DFT results

r²SCAN run on GaAs, carbon-gallium pair (C(As)–Ga(As)), in the q = +1 charge state (remark: such values missed their lab check, which had only other elements; the ground state's spin is unsure; one k-point can split like atoms by about 0.3 eV) finished: Ga 2p EB(defective) − EB(pristine) in the initial-state picture for an atom 1.1 Å from the defect centre = 0.08 eV, Ga 2p EB(defective) − EB(pristine) in the initial-state picture for an atom 2.0 Å from the defect centre = 0.40 eV, initial-state Ga 2p BE shift vs. the perfect crystal (avg. of 2 atoms, 2.9 Å from defect center) = 0.06 eV, initial-state Ga 2p BE shift vs. the perfect crystal (avg. of 2 atoms, 3.3 Å from defect center) = 0.42 eV, Ga 2p EB(defective) − EB(pristine) in the initial-state picture for an atom 3.8 Å from the defect centre = -0.04 eV, Ga 2p EB(defective) − EB(pristine) in the initial-state picture for an atom 4.3 Å from the defect centre = -0.28 eV
r²SCAN run on GaN, gallium-site strontium, in the q = -1 charge state (remark: such values missed their lab check, which had only other elements) finished: initial-state Ga 2p BE shift vs. the perfect crystal (avg. of 3 atoms, 3.2 Å from defect center) = -0.48 eV, initial-state Ga 2p BE shift vs. the perfect crystal (avg. of 7 atoms, 3.3 Å from defect center) = -0.46 eV